Computed values

Formula & Space group & Theory & Computed band-gap energy [eV] \\
\hline
HfAg5 & No. 123 & SCAN & 0.00 \\
SnSi2CGe2 & Imm2 & HSE06 hybrid DFT & 0.00 \\